## Li2CuSn2 (space group P-3m1, no. 164)
r2SCAN results
formation energy: -0.31 eV/atom